DFT results

- gas-phase dissociative ionization e⁻ + SiEt2Cl2 → SiEtCl2 + C2H5⁺ + 2 e⁻: PBE0-D3(BJ)//ωB97X-D3(BJ) (remark: not checked against measurements) thermodynamic threshold (T = 0 K) 11.80 eV
- gas-phase dissociative ionization e⁻ + Zr(NMe2)(OH) → Zr(NMe2)⁺ (rearranged) + OH + 2 e⁻: CCSD(T)//ωB97X-D3(BJ) (remark: not checked against measurements; a ground state's spin is unsure) thermodynamic threshold (T = 0 K) 11.28 eV
- dissociative electron attachment to gas-phase SnH2(OH) producing SnH2⁻ and OH: ωB97M-V//ωB97X-D3(BJ) (remark: not checked against measurements) thermodynamic threshold (T = 0 K) 1.58 eV
- electron-induced loss of a singly charged chlorine cation from gas-phase BClI leaving neutral BI and 2 free electrons: r2SCAN-D4//ωB97X-D3(BJ) (remark: not checked against measurements) thermodynamic threshold (T = 0 K) 17.13 eV
- the gas-phase ion-pair formation e⁻ + V(OMe)3 → V(OMe)2⁺ + OCH3⁻ + e⁻: ωB97M-V//ωB97X-D3(BJ) (remark: not checked against measurements) thermodynamic threshold (T = 0 K) 8.96 eV
- the gas-phase dissociative ionization e⁻ + SiMe(NCO) → Si(NCO)⁺ + CH3 + 2 e⁻: B2GP-PLYP-D3(BJ)//ωB97X-D3(BJ) (remark: not checked against measurements) thermodynamic threshold (T = 0 K) 9.91 eV
- gas-phase ion-pair formation e⁻ + TiMeCl3 → TiCl3⁻ + CH3⁺ + e⁻: ωB97M-V//ωB97X-D3(BJ) (remark: not checked against measurements; unsure, as CCSD(T) disagrees) thermodynamic threshold (T = 0 K) 9.67 eV
- gas-phase dissociative electron attachment e⁻ + InMe3(OMe2) → InMe3⁻ + Me2O: PBE0-D3(BJ)//ωB97X-D3(BJ) (remark: not checked against measurements) thermodynamic threshold (T = 0 K) 0.23 eV
- gas-phase dissociative ionization e⁻ + PtMe3(OH) → PtMe2(OH)⁺ + CH3 + 2 e⁻: PBE0-D3(BJ)//ωB97X-D3(BJ) (remark: not checked against measurements) thermodynamic threshold (T = 0 K) 9.85 eV
- the gas-phase ion-pair formation e⁻ + Ga(EtCp)Me2 → Ga(EtCp)Me⁺ + CH3⁻ + e⁻: ωB97M-V//ωB97X-D3(BJ) (remark: not checked against measurements) thermodynamic threshold (T = 0 K) 8.24 eV
- gas-phase dissociative ionization e⁻ + Zr(NH2)2(NMe2)2 → Zr(NH2)(NMe2)2 + NH2⁺ + 2 e⁻: ωB97M-V//ωB97X-D3(BJ) (remark: not checked against measurements) thermodynamic threshold (T = 0 K) 15.39 eV
- gas-phase dissociative ionization e⁻ + TiCpMe2 → TiMe2⁺ + Cp + 2 e⁻: ωB97M-V//ωB97X-D3(BJ) (remark: not checked against measurements; unsure, as CCSD(T) disagrees) thermodynamic threshold (T = 0 K) 10.76 eV
- the gas-phase dissociative ionization e⁻ + CrS3 → CrS2⁺ (rearranged) + S + 2 e⁻: ωB97M-V//ωB97X-D3(BJ) (remark: not checked against measurements; unsure, as CCSD(T) disagrees; spin-contaminated) thermodynamic threshold (T = 0 K) 9.20 eV
- gas-phase dissociative electron attachment e⁻ + W(NtBu)2(NMe2)2 → W(NtBu)2(NMe2)⁻ + NMe2: ωB97M-V//ωB97X-D3(BJ) (remark: not checked against measurements) thermodynamic threshold (T = 0 K) 2.35 eV
- gas-phase dissociative ionization e⁻ + GaH2(OMe) → GaH(OMe) + H⁺ + 2 e⁻: ωB97M-V//ωB97X-D3(BJ) (remark: not checked against measurements) thermodynamic threshold (T = 0 K) 16.81 eV
- gas-phase dissociative electron attachment e⁻ + GaMe3(AsH3) → GaMe3⁻ + AsH3: B2GP-PLYP-D3(BJ)//ωB97X-D3(BJ) (remark: not checked against measurements) thermodynamic threshold (T = 0 K) 0.48 eV